Computed values

| crystal | space group | system | theory | remark | result |
|---|---|---|---|---|---|
| trigonal RuWN2(11-20) | P3m1, trigonal | 7.1 Å thin film | GGA-PBE | doubtful: it includes the strain energy of another functional's geometry | surface energy 1.3 J/m2 |
| cubic ordered Ba0.5Sr0.5HfO3 | Fm-3m, cubic | - | r²SCAN | - | calculated band gap 4.2 eV |
| tetragonal ZrVAl6 | P4/mmm, tetragonal | neutral zirconium monovacancy, 32-atom supercell | PBE+rVV10L | - | density of states within about 0.4 eV of the Fermi level 0.553 states/eV per atom; spin polarisation near the Fermi level 29.13 %; net spin moment of the cell 5.535 μB; largest spin moment on one atom 1.396 μB |
| Heusler NbRu2Al(110) | - | 6.4 Å thin film | DFT-LDA | - | surface energy 2.9 J/m2 |
| LiFeO2 | R-3m | (11-20) surface, 5.6 Å film | GGA-PBEsol | - | work function 4.4 eV |
| tetragonal Pt3Fe | P4/mmm, tetragonal | gold substituting for platinum (site 1 of 2), 1-in-24 replacement | GGA-PBEsol | - | density of states within about 0.4 eV of the Fermi level 0.983 states/eV per atom; net spin moment of the cell 0.000 μB; largest spin moment on one atom 3.303 μB |
| monoclinic ordered Hf0.5Ti0.5SSe | P2/m, monoclinic | - | r²SCAN | - | density of states within about 0.2 eV of the Fermi level 0.075 states/eV per atom |
| cubic ordered Sn0.625Ge0.375 | P-43m, cubic | - | GFN1-xTB (tight binding) | - | volume 30 Å³/atom |